* Nb4FeP (space group P4/mcc), (0 0 1) surface, no spin: PBEsol surface energy per unit area 2.5 J/m2